RPBE//r²SCAN+rVV10 predicts that the reaction SiMe2(nBu)(NMe2) → SiMe2(nBu)* + NMe2* (SiMe2(nBu)(NMe2) = butyl(dimethylamino)dimethylsilane) on bare Mo(110) (1.12 nm² cell) (remark: not checked against measurements) has an adsorbed-product state energy with respect to the isolated reactants (with annealing of the surface) of 0.22 eV.
optB88-vdW//rev-vdW-DF2 predicts that the reaction Ru(chd)(CO)2* → Ru(chd)(CO)* + CO* on Ru(0001) (chd: 1,3-cyclohexadiene) (remark: this method puts whole depositions too far uphill) has a ΔrE for separately adsorbed species of -0.04 eV.